{"compound": "Cu at the Rh(111)/Ti(0001) coincidence interface", "system": "substituting on the most open Rh site, one solute atom per 1.00 nm², matched at 16:13 surface cells, rotated by 13.9°, Ti strained by 1.6% and 1.6%", "method": "r2SCAN", "remark": "not checked against measurements; an idealized interface, with no sites tried inside the Ti; a lower structure may exist", "segregation energy ΔE_seg from a bulk Rh substitutional site (negative if bound) [eV]": 0.18}